With DFT-PBE, we obtain for SnHf₆SiO₁₆ (C2/m) an average distance from Si to its 6 nearest neighbors of 1.892 Å and an average distance from Sn to its 6 nearest neighbors of 2.064 Å.

Calculations on Sn₄SiGe₃O₁₆ (Imm2) with DFT-PBE yield an average distance from Si to its 6 nearest neighbors of 1.868 Å.

With DFT-PBEsol, we obtain for SnSiSe₄ (P2₁/c) an average distance from Si to its 6 nearest neighbors of 2.513 Å.

With DFT-PBEsol, we obtain for Hf2Ti4SiGeO16 (I222) an average distance from Si to its 6 nearest neighbors of 1.806 Å.